DFT results

trirutile MgBi$_2$O$_6$, gold-on-magnesium substitution (Au$_{Mg}$), 1 of 4 replaced by PBEsol+SOC => max. atomic spin moment m$_s$ 0.366 Bohr magnetons, largest magnitude of the atomic orbital moment μ$_L$ 0.089 Bohr magnetons
BaGa$_2$B$_2$O$_7$ (No. 63), aluminum-on-gallium substitution (Al$_{Ga}$), 1 of 4 replaced by PBEsol+D3(BJ) => calculated maximum bandgap in the neighbourhood of the Fermi energy 4.371 eV, calculated electronic gap between occupied and empty levels 4.371 eV